Calculated properties

At the r2SCAN molecular dynamics level, the recoil ejection of Co from the surface of bare Co(0001) (kick along the outward normal to the Co atom, which has 9 Co-Co bonds to the surface and is outermost, 0.63 nm² cell at 0 K, one trajectory after a recoil of 6.708 eV) shows a restoring force on Co at 108.7 fs of 0.90 eV/Å, a restoring force on Co at 140.84 fs of 0.47 eV/Å and a restoring force on Co at 175.39 fs of 0.26 eV/Å.